* SnCrS<sub>2</sub> in R-3m, rhombohedral: HSE06 (remark: not the ground state) calculated band gap 0.00 eV
* TiBaAs<sub>2</sub>O<sub>8</sub> in C2/m, monoclinic: HSE12+SOC calculated band gap 4.99 eV
* InGaAl2SbAs3 in Cm: MACE-MPA-0 (machine-learned potential) formation energy -0.08 eV/atom
* La5YAu4In2 in I4mm: HSE06 formation energy -0.74 eV/atom
* Sn4Ge2SeTe5 in P3m1: PET-OMat-S (machine-learned potential) shear modulus (Hill average) 11.70 GPa, Young's modulus (Hill average) 30.74 GPa, elastic constant C11 56.41 GPa, elastic constant C12 16.62 GPa, elastic constant C13 23.91 GPa, elastic constant C33 25.39 GPa
* Ga<sub>2</sub>InP<sub>3</sub> in I-4m2, tetragonal, biaxially strained by +2.4% in the (001) plane, cell otherwise fixed: r2SCAN (remark: without LO-TO splitting) highest zone-center phonon 345 cm-1
* MoPt2-type VPt2 in Immm, -2.25% biaxial strain in the (010) plane, other dimensions held: r²SCAN+SOC density of states within about 0.2 eV of the Fermi level 0.617 states/eV per atom, mean Fermi velocity 5.003 10⁵ m/s, energy relative to the unstrained cell 28.50 meV/atom, mean in-plane stress, positive in tension -15.00 GPa
* GaAl<sub>2</sub>Cu<sub>3</sub>S<sub>6</sub> in C2/m, monoclinic: PBEsol formation energy -0.62 eV/atom